{"formula": "La4Ge3", "sg": "I-43d, #220", "xc": "DFT (LDA)", "remark": "doubtful", "density of states within about 0.4 eV of the Fermi level [states/eV per atom]": 0.576}
{"formula": "Fe5Co2Pd2Ni", "sg": "P4/mmm, #123", "xc": "mBEEF", "density of states within about 0.4 eV of the Fermi level [states/eV per atom]": 0.658, "spin polarisation near the Fermi level [%]": -61.49, "largest spin moment on one atom [μB]": 3.164}
{"formula": "Mg2Si2PAs3", "sg": "C2, #5", "case": "substitutional S impurity at the P site (S_P), 1 in every 4 substituted", "xc": "DFT-r2SCAN", "lattice constant a [Å]": 12.20, "lattice constant b [Å]": 5.824, "lattice constant c [Å]": 5.871, "mean distance from the doped site to its 4 nearest neighbours [Å]": 2.469, "change in volume per atom [%]": 0.197}
{"formula": "Cu4Zn2AlGa3", "sg": "Pmm2, #25", "xc": "DFT-PBEsol", "density of states within about 0.4 eV of the Fermi level [states/eV per atom]": 0.263, "energy of mixing from Cu2ZnAl2 and Cu2ZnGa2 in the Pmmn structure [meV/atom]": 0.964}
{"formula": "ordered Mg0.5Cd0.5S(010)", "sg": "Pna21, #33", "case": "4.1 Å thick layer", "xc": "EV93", "ionization potential [eV]": 6.07}
{"formula": "orthorhombic SiS2", "sg": "Ibam", "case": "W substituting for Si, 1 in 16", "xc": "MS-B86bl", "computed widest gap near the Fermi level [eV]": 1.752, "computed gap between filled and empty levels [eV]": 0.518}
{"formula": "Sc3BiS6(010)", "sg": "P21/m, #11", "case": "7.5 Å thick layer", "xc": "DFT-HSE06", "mean distance to the nearest neighbour [Å]": 2.472, "distance between the film's outermost nuclei [Å]": 6.579, "shortest distance between two atoms [Å]": 2.384}
{"formula": "Ca2MgHf9N3", "sg": "P-3m1, #164", "xc": "DFT-r2SCAN", "formation energy [eV/atom]": -0.48}
{"formula": "AgCu3", "sg": "P4/mmm, #123", "case": "neutral vacant Cu site (Va_Cu) (next to 12 Cu), copper-rich, 32 atoms/cell", "xc": "PET-MAD-S 1.6 (machine-learned potential)", "formation energy [eV]": 1.15}
{"formula": "CaAg2Cu9", "sg": "C2/m, #12", "xc": "DFT-HSE06", "density of states within about 0.4 eV of the Fermi level [states/eV per atom]": 0.259}
{"formula": "UV2", "sg": "Fd-3m", "case": "La substituting for U, 1 in 8", "xc": "r²SCAN-L", "remark": "doubtful: it includes the strain energy of another functional's geometry", "substitution energy [eV]": 1.49}
{"formula": "HfPd12In3", "sg": "P4/mmm, #123", "xc": "HISS", "density of states within about 0.4 eV of the Fermi level [states/eV per atom]": 0.285}